Simulation summary

GLLB-SC gives Co$_4$P$_4$SeS$_3$ (R3) (+1.2% biaxial strain parallel to (10$\bar{1}$0)) a calculated band gap of 1.4 eV.